Calculated properties

1. amorphous gallium zinc oxide with an atomic Ga:Zn ratio of 1:1, Zn atom (bonded to 4 O; 3.51 Å from the defect) at an O vacancy holding two H (charge 0; as two H on metals; the missing O was bonded to 2 Ga and 1 Zn; nearest metals Ga at 1.8 Å, Ga at 1.9 Å, Zn at 2.4 Å, Zn at 2.6 Å and Ga at 3.4 Å): DFT-r2SCAN (remark: not checked against measurements; a learned potential made the glass; includes a lasting rearrangement of the glass; with the core hole its sign may differ) initial-state Zn 1s binding-energy shift (relative to its element's mean in the defect-free film) -0.35 eV, initial-state Zn 1s binding-energy shift (relative to the same atom without the defect) -0.32 eV